Calculated properties

AM05 run on MgNbCo2 (space group P4/mmm, no. 123) (remark: doubtful) finished: mean Fermi velocity ⟨v_F⟩ = 2.443 10⁵ m/s
LDA run on In2CuAg (space group Pm, no. 6) (remark: doubtful) finished: mean Fermi velocity ⟨v_F⟩ = 10.30 10⁵ m/s
PBEsol run on AgSb2 (space group P-3m1, no. 164) (remark: doubtful) finished: mean Fermi velocity ⟨v_F⟩ = 8.913 10⁵ m/s
LDA (VWN) run on RuIrGa2 (space group P4/mmm, no. 123) (remark: doubtful) finished: mean Fermi velocity ⟨v_F⟩ = 5.157 10⁵ m/s
optB88-vdW run on YCuP2 (space group I-4m2, no. 119) (remark: doubtful) finished: mean Fermi velocity ⟨v_F⟩ = 4.224 10⁵ m/s
LDA run on TaRuNiAl (space group F-43m, no. 216) finished: mean Fermi velocity ⟨v_F⟩ = 3.292 10⁵ m/s
PBEsol run on HfZnIn2 (space group P4/mmm, no. 123) (remark: doubtful) finished: mean Fermi velocity ⟨v_F⟩ = 7.286 10⁵ m/s
HSEsol run on Ti2InSi (space group P4/mmm, no. 123) (remark: doubtful) finished: mean Fermi velocity ⟨v_F⟩ = 4.867 10⁵ m/s
HSE06 run on La2InGe (space group P4/mmm, no. 123) (remark: doubtful) finished: mean Fermi velocity ⟨v_F⟩ = 5.292 10⁵ m/s
WC run on dilithium peroxide (space group P42/mmc, no. 131) (remark: doubtful) finished: mean Fermi velocity ⟨v_F⟩ = 2.744 10⁵ m/s
PBEsol run on BaIrNiCu (space group R3m, no. 160), biaxially strained by +0.8% in the (0001) plane (remark: doubtful) finished: mean Fermi velocity ⟨v_F⟩ = 2.281 10⁵ m/s
LDA run on TaMoW2 (space group Fm-3m, no. 225), fixed TaNbW2 cell (remark: doubtful) finished: mean Fermi velocity ⟨v_F⟩ = 7.973 10⁵ m/s
SOGGA run on La2GaSe (space group R-3m, no. 166) (remark: doubtful) finished: mean Fermi velocity ⟨v_F⟩ = 3.809 10⁵ m/s
WC run on LiCu3 (space group Pm-3m, no. 221), under +2.4% shear between [110] and [001] (remark: doubtful) finished: mean Fermi velocity ⟨v_F⟩ = 7.311 10⁵ m/s
r2SCAN run on GaGe (space group P4/nmm) (remark: doubtful) finished: mean Fermi velocity ⟨v_F⟩ = 11.88 10⁵ m/s
SCAN run on InSn (space group P4/mmm, no. 123) (remark: doubtful) finished: mean Fermi velocity ⟨v_F⟩ = 10.54 10⁵ m/s
r2SCAN run on AuSnAs (space group P3m1) (remark: doubtful) finished: mean Fermi velocity ⟨v_F⟩ = 9.505 10⁵ m/s
HSE06 run on LaY2Sn (space group P4/mmm, no. 123) (remark: doubtful) finished: mean Fermi velocity ⟨v_F⟩ = 3.240 10⁵ m/s
r2SCAN+SOC run on TiNb2Ga (space group P4/mmm, no. 123) (remark: doubtful) finished: mean Fermi velocity ⟨v_F⟩ = 2.803 10⁵ m/s
vdW-DF-C09 run on anti-CdI2-type ditantalum carbide (remark: doubtful) finished: mean Fermi velocity ⟨v_F⟩ = 4.083 10⁵ m/s
PBEsol run on AuPd2In (space group I4/mmm, no. 139) (remark: doubtful) finished: mean Fermi velocity ⟨v_F⟩ = 9.770 10⁵ m/s
r2SCAN run on In2AuAg (space group Fm-3m, no. 225) (remark: doubtful) finished: mean Fermi velocity ⟨v_F⟩ = 12.46 10⁵ m/s
r2SCAN run on Sc2NiAl (space group P4/mmm, no. 123), fixed Sc2NiIn cell (remark: doubtful) finished: mean Fermi velocity ⟨v_F⟩ = 4.693 10⁵ m/s
vdW-DF run on LiMg (space group P-6m2) (remark: doubtful) finished: mean Fermi velocity ⟨v_F⟩ = 8.533 10⁵ m/s